formula	case	functional	remark	per-cell infrared absorption intensity for light polarized normal to the surface [km/mol]
InGaZnO4 (amorphous, surface OH: 6.9 nm⁻²)	band of the O-H stretch of OH bonded to Ga and In (one mode per cell) at the reacting site before the step O-H* + Si(OEt)4 → O-Si(OEt)3* + EtOH, A_cell = 1.2 nm²	r²SCAN+rVV10	not checked against measurements; one small patch, and a learned potential made the glass	13